Computed values

r²SCAN+U+rVV10 predicts that monoclinic CrI<sub>3</sub> has an absolute difference between majority- and minority-spin VBM energies of 0.16 eV and a spin splitting between the conduction band edges of 1.60 eV. r²SCAN+U gives VTlCs<sub>2</sub>F<sub>6</sub> (R-3m) an absolute difference between majority- and minority-spin VBM energies of 1.95 eV and a spin splitting between the conduction band edges of 1.20 eV. r²SCAN+U predicts that UCrAlO<sub>6</sub> (P-31c) has an absolute difference between majority- and minority-spin VBM energies of 0.79 eV and a spin splitting between the conduction band edges of 0.09 eV. r²SCAN+U+rVV10 predicts that TiTl<sub>2</sub>KBr<sub>6</sub> (P-1) has an absolute difference between majority- and minority-spin VBM energies of 0.95 eV and a spin splitting between the conduction band edges of 0.65 eV.